Calculations on YScInGa (space group F-43m) with DFT (r2SCAN) yield an electrons per atom (filled shells, Y 4d) of 2.3, a band centre from the Fermi level (filled shells, Y 4d) of -2.40 eV, an electrons per atom (filled shells, Sc 3d) of 1.8, a band centre from the Fermi level (filled shells, Sc 3d) of -1.60 eV, an electrons per atom (filled shells, In 5s) of 1.2 and a band centre from the Fermi level (filled shells, In 5s) of -6.13 eV.

With DFT (r2SCAN), we obtain for CeOs4Sb12 (space group Im-3) an electrons per atom (filled shells, Sb 5s) of 1.6, a band centre from the Fermi level (filled shells, Sb 5s) of -9.21 eV, an electrons per atom (filled shells, Sb 5p) of 3.2 and a band centre from the Fermi level (filled shells, Sb 5p) of -2.98 eV.

With DFT (r2SCAN), we obtain for Cs4CdU3O12 (space group Im-3m) an electrons per atom (filled shells, Cs 5p) of 5.9, a band centre from the valence band top (filled shells, Cs 5p) of -6.07 eV, an electrons per atom (filled shells, Cd 4d) of 10, a band centre from the valence band top (filled shells, Cd 4d) of -7.20 eV, an electrons per atom (filled shells, U 6d) of 1.7 and a band centre from the valence band top (filled shells, U 6d) of -3.04 eV.

With r2SCAN+rVV10, we obtain for KNaZrS3 (space group C2/c) an electrons per atom (filled shells, K 3p) of 6.0, a band centre from the valence band top (filled shells, K 3p) of -12.96 eV, an electrons per atom (filled shells, Zr 4d) of 2.7, an electrons per atom (filled shells, S 3p) of 4.9 and a band centre from the valence band top (filled shells, S 3p) of -1.68 eV.

With DFT (r2SCAN), we obtain for La<sub>3</sub>Rh<sub>4</sub>Si<sub>2</sub> (space group C2/m) an electrons per atom (filled shells, Si 3p) of 2.7 and a band centre from the Fermi level (filled shells, Si 3p) of -3.29 eV.

With DFT (r2SCAN), we obtain for SrIr<sub>2</sub> (space group P6<sub>3</sub>/mmc) an electrons per atom (filled shells, Ir 5d) of 8.1 and a band centre from the Fermi level (filled shells, Ir 5d) of -2.57 eV.

Calculations on W<sub>4</sub>Rh<sub>5</sub>Zn (space group P4/mmm) with DFT (r2SCAN) yield an electrons per atom (filled shells, W 5d) of 4.8, a band centre from the Fermi level (filled shells, W 5d) of -3.02 eV, an electrons per atom (filled shells, Rh 4d) of 8.2, a band centre from the Fermi level (filled shells, Rh 4d) of -3.15 eV, an electrons per atom (filled shells, Zn 3d) of 10 and a band centre from the Fermi level (filled shells, Zn 3d) of -7.10 eV.

Calculations on MgPt2In (space group P4/mmm) with DFT (r2SCAN) yield an electrons per atom (filled shells, Pt 5d) of 9.2, a band centre from the Fermi level (filled shells, Pt 5d) of -3.68 eV, an electrons per atom (filled shells, In 5s) of 1.2, a band centre from the Fermi level (filled shells, In 5s) of -6.98 eV, an electrons per atom (filled shells, In 5p) of 2.5 and a band centre from the Fermi level (filled shells, In 5p) of -4.42 eV.

With r2SCAN+rVV10, we obtain for KAmSiS<sub>4</sub> (space group P2<sub>1</sub>) an electrons per atom (filled shells, S 3p) of 4.7 and a band centre from the valence band top (filled shells, S 3p) of -2.47 eV.

With DFT (r2SCAN), we obtain for HfFe<sub>6</sub>Ge<sub>6</sub> (space group P6/mmm) an electrons per atom (filled shells, Hf 5d) of 3.4, a band centre from the Fermi level (filled shells, Hf 5d) of -2.88 eV, an electrons per atom (filled shells, Fe 3d) of 6.8, a band centre from the Fermi level (filled shells, Fe 3d) of -2.93 eV, an electrons per atom (filled shells, Ge 4s) of 1.4 and a band centre from the Fermi level (filled shells, Ge 4s) of -9.38 eV.

With DFT (r2SCAN), we obtain for SmCoH6 (space group R-3m) an electrons per atom (filled shells, Sm 5d) of 1.8, a band centre from the valence band top (filled shells, Sm 5d) of -2.91 eV, an electrons per atom (filled shells, Co 3d) of 7.9, a band centre from the valence band top (filled shells, Co 3d) of -0.91 eV, an electrons per atom (filled shells, H 1s) of 1.2 and a band centre from the valence band top (filled shells, H 1s) of -3.17 eV.

With r2SCAN+rVV10, we obtain for Cs<sub>2</sub>PtI<sub>2</sub>Cl<sub>4</sub> (space group I4/mmm) an electrons per atom (filled shells, Cl 3p) of 5.5 and a band centre from the valence band top (filled shells, Cl 3p) of -2.80 eV.